With PET-OMat-S (machine-learned potential), we obtain for Mg<sub>4</sub>IrPtSi<sub>2</sub> (magnesium iridium platinum silicide) (space group P-6m2, #187) an elastic constant C44 of 65.52 GPa, a Poisson's ratio (Hill average) of 0.223, a longitudinal speed of sound in a polycrystal of 5.380 km/s, a transverse speed of sound in a polycrystal of 3.213 km/s and an elastic Debye temperature of 411.3 K.

With PET-OMat-S+D3(BJ) (machine-learned potential), we obtain for Cs3TlCl4 (space group I4/mmm) an elastic constant C44 of 3.14 GPa, a highest zone-centre vibration of the computed cell of 124.1 cm⁻¹, a Poisson's ratio (Hill average) of 0.316, a longitudinal speed of sound in a polycrystal of 2.452 km/s, a transverse speed of sound in a polycrystal of 1.272 km/s and an elastic Debye temperature of 123.9 K.

With PET-OMat-S (machine-learned potential), we obtain for VNbMo<sub>4</sub> intermetallic (space group P-3m1, #164) an elastic constant C44 of 97.61 GPa, a Poisson's ratio (Hill average) of 0.341, a longitudinal speed of sound in a polycrystal of 6.017 km/s, a transverse speed of sound in a polycrystal of 2.957 km/s and an elastic Debye temperature of 394.3 K.

With PET-OMat-S (machine-learned potential), we obtain for CaTiNbIr<sub>2</sub> intermetallic (space group I-4m2, #119) an elastic constant C44 of 35.08 GPa, a Poisson's ratio (Hill average) of 0.371, a longitudinal speed of sound in a polycrystal of 4.463 km/s, a transverse speed of sound in a polycrystal of 2.018 km/s and an elastic Debye temperature of 248.2 K.

Calculations on Ga<sub>5</sub>P<sub>2</sub>As<sub>2</sub>Sb (space group R3m, #160) with PET-MAD-S 1.6 (machine-learned potential) yield an elastic constant C44 of 37.14 GPa, a Poisson's ratio (Hill average) of 0.239, a Vickers hardness (empirical estimate) of 6.154 GPa, a longitudinal speed of sound in a polycrystal of 4.902 km/s, a transverse speed of sound in a polycrystal of 2.869 km/s and an elastic Debye temperature of 333.6 K.

With PET-MAD-S 1.6 (machine-learned potential), we obtain for MgLa<sub>4</sub>Ga intermetallic (space group P4/mmm, #123) an elastic constant C44 of 23.47 GPa, a Poisson's ratio (Hill average) of 0.335, a longitudinal speed of sound in a polycrystal of 2.742 km/s, a transverse speed of sound in a polycrystal of 1.366 km/s and an elastic Debye temperature of 145.4 K.

With PET-OMat-S (machine-learned potential), we obtain for V<sub>2</sub>Zr<sub>3</sub>CN<sub>4</sub> (space group P3m1, #156) an elastic constant C44 of 80.84 GPa, a Poisson's ratio (Hill average) of 0.282, a longitudinal speed of sound in a polycrystal of 7.789 km/s, a transverse speed of sound in a polycrystal of 4.291 km/s and an elastic Debye temperature of 640.0 K.

Calculations on Ti<sub>3</sub>CN<sub>2</sub> (space group I4/mmm, #139) with PET-OMAD-S (machine-learned potential) yield an elastic constant C44 of 152.0 GPa, a Poisson's ratio (Hill average) of 0.228, a longitudinal speed of sound in a polycrystal of 9.691 km/s, a transverse speed of sound in a polycrystal of 5.750 km/s and an elastic Debye temperature of 896.3 K.

With r²SCAN, we obtain for MgZrPdAg intermetallic (space group F-43m, #216) an elastic constant C44 of 42.23 GPa, a Poisson's ratio (Hill average) of 0.370, a longitudinal speed of sound in a polycrystal of 4.596 km/s, a transverse speed of sound in a polycrystal of 2.090 km/s and an elastic Debye temperature of 267.2 K.

Calculations on Ta<sub>6</sub>Ge<sub>2</sub>P (space group P-62m, #189) with PET-OMat-S (machine-learned potential) yield an elastic constant C44 of 115.8 GPa, a Poisson's ratio (Hill average) of 0.292, a longitudinal speed of sound in a polycrystal of 4.839 km/s, a transverse speed of sound in a polycrystal of 2.623 km/s and an elastic Debye temperature of 341.5 K.

Calculations on HfAu<sub>2</sub>Zn intermetallic (space group P4/mmm, #123) with MACE-MPA-0 (machine-learned potential) yield an elastic constant C44 of 58.72 GPa and a Poisson's ratio (Hill average) of 0.362.

Calculations on Mg<sub>3</sub>Pd<sub>2</sub>AuGa<sub>3</sub> intermetallic (space group P-62m, #189) with PET-OMat-S (machine-learned potential) yield an elastic constant C44 of 37.83 GPa, a Poisson's ratio (Hill average) of 0.321, a longitudinal speed of sound in a polycrystal of 4.070 km/s, a transverse speed of sound in a polycrystal of 2.090 km/s and an elastic Debye temperature of 269.6 K.

Calculations on BeCd4S5 (space group I-4) with MACE-MPA-0 (machine-learned potential) yield an elastic constant C44 of 29.27 GPa, a Poisson's ratio (Hill average) of 0.330, a longitudinal speed of sound in a polycrystal of 4.322 km/s, a transverse speed of sound in a polycrystal of 2.175 km/s and an elastic Debye temperature of 254.7 K.

With PET-MAD-S 1.6+D3(BJ) (machine-learned potential), we obtain for HgCd<sub>4</sub>Se<sub>2</sub>Te<sub>3</sub> (space group R3m, #160) an elastic constant C44 of 11.60 GPa, a Poisson's ratio (Hill average) of 0.362, a longitudinal speed of sound in a polycrystal of 3.144 km/s, a transverse speed of sound in a polycrystal of 1.462 km/s and an elastic Debye temperature of 154.2 K.

Calculations on Zn<sub>2</sub>PdNi intermetallic (space group P4/mmm, #123) with HISS yield an elastic constant C44 of 103.1 GPa, a Poisson's ratio (Hill average) of 0.291, a longitudinal speed of sound in a polycrystal of 5.175 km/s, a transverse speed of sound in a polycrystal of 2.809 km/s and an elastic Debye temperature of 397.4 K.

With SevenNet-0 (machine-learned potential), we obtain for MgNaBN<sub>2</sub> (space group I-4m2, #119) an elastic constant C44 of 5.71 GPa, a Poisson's ratio (Hill average) of 0.427, a longitudinal speed of sound in a polycrystal of 6.838 km/s, a transverse speed of sound in a polycrystal of 2.435 km/s and an elastic Debye temperature of 332.4 K.

With MACE-MPA-0+D3(BJ) (machine-learned potential), we obtain for Ba3P2O2S6 (space group P-3m1) an elastic constant C44 of 16.44 GPa, a Poisson's ratio (Hill average) of 0.378, a longitudinal speed of sound in a polycrystal of 3.720 km/s, a transverse speed of sound in a polycrystal of 1.646 km/s and an elastic Debye temperature of 190.8 K.

With PET-OMat-S (machine-learned potential), we obtain for AgScSeTe (space group R-3m, #166) an elastic constant C44 of 26.80 GPa, a Poisson's ratio (Hill average) of 0.383, a longitudinal speed of sound in a polycrystal of 3.528 km/s, a transverse speed of sound in a polycrystal of 1.538 km/s and an elastic Debye temperature of 176.6 K.

Calculations on Y<sub>3</sub>Zn<sub>2</sub>Ga intermetallic (space group P-3m1, #164) with PET-OMat-S (machine-learned potential) yield an elastic constant C44 of 30.49 GPa, a Poisson's ratio (Hill average) of 0.253, a longitudinal speed of sound in a polycrystal of 4.327 km/s, a transverse speed of sound in a polycrystal of 2.490 km/s and an elastic Debye temperature of 289.9 K.

With EAM (force field), we obtain for Ti<sub>2</sub>W<sub>5</sub> intermetallic (space group R-3m, #166) an elastic constant C44 of 101.3 GPa, a Poisson's ratio (Hill average) of 0.281, a longitudinal speed of sound in a polycrystal of 5.031 km/s, a transverse speed of sound in a polycrystal of 2.778 km/s and an elastic Debye temperature of 362.4 K.

Calculations on LiLuAg<sub>2</sub>P<sub>2</sub> (lithium lutetium silver phosphide) (space group P-3m1, #164) with MACE-MPA-0 (machine-learned potential) yield an elastic constant C44 of 37.39 GPa, a Poisson's ratio (Hill average) of 0.320, a longitudinal speed of sound in a polycrystal of 4.408 km/s, a transverse speed of sound in a polycrystal of 2.269 km/s and an elastic Debye temperature of 292.6 K.

With PET-OMat-S (machine-learned potential), we obtain for Ta<sub>8</sub>Ag intermetallic (space group I4/mmm, #139) an elastic constant C44 of 69.17 GPa, a Poisson's ratio (Hill average) of 0.365, a longitudinal speed of sound in a polycrystal of 3.931 km/s, a transverse speed of sound in a polycrystal of 1.813 km/s and an elastic Debye temperature of 231.1 K.

Calculations on BeHg<sub>2</sub>Te<sub>3</sub> (beryllium mercury telluride) (space group P3m1, #156) with PBEsol yield an elastic constant C44 of 16.42 GPa, a Poisson's ratio (Hill average) of 0.334, a longitudinal speed of sound in a polycrystal of 3.057 km/s, a transverse speed of sound in a polycrystal of 1.527 km/s and an elastic Debye temperature of 163.8 K.

With SevenNet-0 (machine-learned potential), we obtain for Sc<sub>3</sub>C (scandium carbide) (space group R-3c, #167) an elastic constant C44 of 27.63 GPa, a Poisson's ratio (Hill average) of 0.355, a longitudinal speed of sound in a polycrystal of 5.909 km/s, a transverse speed of sound in a polycrystal of 2.800 km/s and an elastic Debye temperature of 346.8 K.